At the GGA-PBEsol level, AgCuPdSn (R3m) shows a density ρ of 10.34 g/cm^3, an avg. NN distance r$_{NN}$ of 2.650 Å, a lattice parameter a of 4.475 Å, a c-axis lattice parameter of 22.04 Å and an average Pd-site bond length (14 nearest neighbors) of 2.930 Å.
According to PBE+D3(BJ), WCl$_{2}$Br$_{2}$ (Cm) (at 3 GPa) has an average volume per atom of 23 Å³/atom.
At the PBE+D3(BJ) level, TiSnS4 (P-3m1) (-1.2% biaxial strain in the (0001) plane) shows a lattice strain perpendicular to the (0001) planes of 0.746 %.
According to GGA-PBE, Cs$_{4}$NiAs$_{2}$Cl$_{12}$ (R$\bar{3}$m) has a net magnetization of 0.1 Bohr magnetons per atom.
According to rev-vdW-DF2, ordered MnSe$_{0.25}$Te$_{0.75}$ (P4mm) (+1% biaxial strain in the (001) plane, other dimensions held) has a net magnetization of 0.0 Bohr magnetons per atom.
According to revPBE, NiCuAl$_{2}$ (P4/mmm) (-0.5% biaxial strain in the (100) plane) has an electronic density of states near the Fermi level (within about 0.2 eV) of 0.224 states/eV per atom and a mean magnitude of the group velocity on the Fermi surface of 9.261 10⁵ m/s.
At the rSCAN level, potassium hexabromoselenate (Fm$\bar{3}$m) (-1% uniaxial strain along [110]) (remark: doubtful) shows a harmonic average of the effective mass of holes over crystal directions of 1.047 m₀.
According to SevenNet-0 (machine-learned potential), Mo$_{3}$CrN$_{4}$ (P$\bar{6}$m2) (-0.8% biaxial strain in the (0001) plane) has an energy difference ΔE with respect to the unstrained lattice of 2.481 meV per atom and a mean in-plane stress σ$_{∥}$ (positive = tensile) of -5.167 GPa.